Compound & System & Method & Remark & Kinetic isotope effect on the forward rate, hydrogen over deuterium (at 125 °C) & Kinetic isotope effect on the forward rate, hydrogen over deuterium (at 400 °C) & Kinetic isotope effect on the reverse rate, hydrogen over deuterium (at 125 °C) & Kinetic isotope effect on the reverse rate, hydrogen over deuterium (at 400 °C) \\
\hline
near-interface trivalent germanium (two Ge back bonds, one O back bond), GeO$_{2}$ on Ge(001) & 0.9 Å into the Ge from interface 1, total charge -1, reaction: Ge-H → bare Ge + H in a nearby bond & r²SCAN + harmonic transition-state theory & one path at one site in one model; more than one step, with one saddle converged; a carrier stays in the bands, so the reacting atoms have another charge; only H's modes are counted; no tunnelling; not checked against measurements & 2.0 & 1.7 & 1.5 & 1.4 \\
SiO$_{2}$ on Si$_{0.75}$Ge$_{0.25}$(110) coherently strained to Si & Si dangling bond (backed by three Si, a centre of the Pb family) near the interface, 0.9 Å into the Si0.75Ge0.25 from interface 1, total charge -1, reaction: Si-H + H in a bond of the channel → bare Si + H2 & r²SCAN + harmonic transition-state theory & one path at one site in one model; the bonds that change differ from those named; only H's modes are counted; no tunnelling; the same calculation in HSE06 missed its lab check & 3.2 & 2.1 & 3.6 & 2.6 \\